r²SCAN predicts that an O atom (bonded to 1 In, 1 Ga and 2 Zn; 3.38 Å from the defect) at an O vacancy holding one H (charge -1; as H on metal; the missing O was bonded to 2 Ga and 1 Zn; nearest metals Ga at 1.6 Å, Zn at 1.7 Å, Ga at 1.9 Å, Ga at 2.9 Å and Zn at 3.4 Å) in amorphous indium gallium zinc oxide with an atomic ratio of In:Ga:Zn = 1:3:2 (remark: not checked against measurements; a learned potential made the glass; it may ionize in a larger cell; metals trap two of the electrons, and in HSE06 such forms are almost never as stable as charge +1; without the cell's charged background, about 0.2 eV higher per unit of positive charge; with the core hole its sign may differ) has an initial-state chemical shift of the O 1s binding energy from its mean in the defect-free film of -0.05 eV and an initial-state O 1s core-level binding energy shift relative to the same atom in the defect-free structure of -0.20 eV. PBEsol on HSE06 geometries predicts that a substitutional platinum atom (Pt$_\text{C}$) in carbon (C) in #227 (charge +1, spin 1/2, about C3v symmetry, nucleus: C with 4 C at 1.52 to 1.54 Å, 3.65 Å from the atom with the most spin, mean of 3 alike) has a carbon-13 contact hyperfine coupling of 6.88 MHz, an anisotropic ¹³C HFC A$_{aniso}$ (A∥ = A$_{iso}$ + 2A_aniso) of 1.21 MHz and an atomic spin population (Voronoi partitioning) of 0.008 electrons.